Computed values

r2SCAN meta-GGA predicts that intermetallic La2Rh2Sn(1 1 -1) surface (space group C2/c, No. 15) has a surface energy of 1.02 J/m2.
r2SCAN meta-GGA predicts that the (1 1 2) surface plane of TiNiGe (titanium nickel germanide) (space group Pnma, No. 62) (NM calculation) has a surface energy of 2.04 J/m2.
r2SCAN meta-GGA gives the (1 0 1) surface plane of Y2IrO6 (yttrium iridium oxide) (space group P212121, No. 19) a surface energy of 1.14 J/m2.
r²SCAN+rVV10 predicts that the (0 1 0) surface plane of RbCu2I3 (rubidium copper iodide) (space group Cmcm, No. 63) has a surface energy of 0.14 J/m2.
r2SCAN meta-GGA predicts that intermetallic NbNi(1 3 0) surface (space group Cmcm, No. 63) (NM calculation) has a surface energy of 2.47 J/m2.
r2SCAN meta-GGA predicts that Zn2Si2AsP3(1 0 1) surface (space group C2, No. 5) has a surface energy of 0.95 J/m2.
r²SCAN+rVV10 gives the (100) surface of Hg2InBi5 (space group Cm) a surface energy of 0.45 J/m2.
r²SCAN+rVV10 gives GaCdSbS(1 0 0) surface (space group Pmn21, No. 31) a surface energy of 0.58 J/m2.
r2SCAN meta-GGA gives AgAsF6(2 1 0) surface (space group Fm-3m, No. 225) a surface energy of 0.16 J/m2.
r2SCAN meta-GGA predicts that the (102) surface of ThMoC2 (space group Pnma) has a surface energy of 1.82 J/m2.
r2SCAN meta-GGA gives the (112) surface of YScO3 (space group Pnma) a surface energy of 1.35 J/m2.
r²SCAN+rVV10 gives the (0 1 0) surface plane of AgZnInTe3 (silver zinc indium telluride) (space group C2221, No. 20) a surface energy of 0.45 J/m2.
r2SCAN meta-GGA predicts that the (21-31) surface of Ho3ScO6 (space group R-3) has a surface energy of 1.44 J/m2.
r2SCAN meta-GGA predicts that AlMg5Ca5KSi12O36(1 1 -1) surface (space group C2, No. 5) (remark: may be polar) has a surface energy of 1.29 J/m2.
r2SCAN meta-GGA predicts that Y3GeSe2(0 0 1) surface (space group Immm, No. 71) has a surface energy of 0.87 J/m2.
r2SCAN meta-GGA gives the (21-34) surface of Sc3RhO6 (space group R-3) a surface energy of 1.53 J/m2.